Computed values

Ho$_2$O$_2$(CN$_2$) [P$\bar{3}$m1], electrons
functional: HSE06
highest power factor over relaxation time (300 K): 3.7 ×10¹⁰ W/(m K² s)
highest power factor over relaxation time (600 K): 10 ×10¹⁰ W/(m K² s)
highest power factor over relaxation time (900 K): 22 ×10¹⁰ W/(m K² s)